r2SCAN gives S substituting for N (site 4 of 6) in TiVW4N6 in Pm (1 in 12) an energy of substitution of 2.74 eV.
PBEsol gives a Ge substitutional on Si (9-fold site) in LaPd6Si4 in No. 187 (1 in 12) an energy of substitution of 0.54 eV.
SevenNet-l3i5+D3(BJ) (machine-learned potential) predicts that Sn substituting for As in AsP3 in Cm (1 in 12) has an energy of substitution of 0.00 eV.
PBEsol gives a Ga substitutional on Ge (next to 3 Si and 1 Sn) in SnGe2Si5 in No. 6 (1 in 8) an energy of substitution of 0.36 eV.
PBEsol predicts that an As substitutional on Te (next to 4 Ag and 2 Sb) in Ag3SbTe4 in No. 12 (1 in 12) has an energy of substitution of 0.55 eV.
PET-OMat-S (machine-learned potential) gives Fe substituting for In in In2S3 in R-3c (1 in 16) an energy of substitution of 1.39 eV.
r2SCAN predicts that a Ga substitutional on Pb in Pb2Ti3O8 in No. 2 (1 in 4) has an energy of substitution of 0.46 eV.
r2SCAN gives an Al substitutional on Ga in Ir2Ni5Ga in No. 69 (1 in 4) an energy of substitution of -0.65 eV.
SOGGA predicts that an Au substitutional on Pd in WPd12 in No. 204 (1 in 24) (remark: doubtful: it includes the strain energy of another functional's geometry) has an energy of substitution of -0.04 eV.
rev-vdW-DF2 gives a Lu substitutional on Y in MgY2Rh4P3 in No. 21 (1 in 6) (remark: doubtful: it includes the strain energy of another functional's geometry) an energy of substitution of 0.26 eV.
PET-OMat-S (machine-learned potential) gives a P substitutional on S (site 6 of 6) in MgPb3Sn2S6 in No. 156 (1 in 18) an energy of substitution of 1.62 eV.
PBEsol gives an Ir substitutional on Ru in RuNi7 in No. 225 (1 in 4) an energy of substitution of -0.46 eV.